## (10-10) FeCoNi<sub>2</sub> surface (P-3m1), d<sub>slab</sub> = 4.3 Å
GGA-PBEsol results
vacuum work function: 5.0 eV

## NpO<sub>2</sub>F<sub>2</sub> (R-3m), ultrathin sheet, layer count 1
rVV10 results
maximum local spin moment: 0.784 Bohr magnetons

## ordered Hf<sub>0.5</sub>Zr<sub>0.5</sub>TiAs (I4mm), neutral Ti-on-Zr antisite defect (TiZr), relative to the pure elements, supercell of 30 atoms
r2SCAN+SOC results
remark: doubtful: it includes the strain energy of another functional's geometry
formation energy: 0.6 eV

## (110) SrH<sub>4</sub>N<sub>2</sub> surface (I4<sub>1</sub>/amd), d<sub>slab</sub> = 5.8 Å
DFT-LDA results
E<sub>vac</sub> − E<sub>CBM</sub>: 1.7 eV

## KCd2Zn2As3 (R-3m), (11-20) surface, 8.4 Å film
HSE12 results
remark: doubtful: it includes the strain energy of another functional's geometry
E<sub>surf</sub>: 0.4 J/m^2

## ordered Cd<sub>0.5</sub>Zn<sub>0.5</sub>Se<sub>0.25</sub>Te<sub>0.75</sub> (P3m1), Sb-for-Te substitution (SbTe) (site 2 of 3), 1 of 12 replaced
r²SCAN results
lattice constant a: 4.362 Å
c: 14.65 Å
⟨d⟩ from the doped site to its 4 NNs: 2.708 Å
lattice volume change on a per-atom basis: -0.450 %

## TiNbGaC (P6<sub>3</sub>mc)
SevenNet-0 (machine-learned potential) results
K<sub>0</sub>: 144 GPa

## (10-11) WN<sub>2</sub> surface (P6<sub>4</sub>22), d<sub>slab</sub> = 15.8 Å
GGA-PBEsol results
E<sub>vac</sub> − E<sub>CBM</sub>: 5.0 eV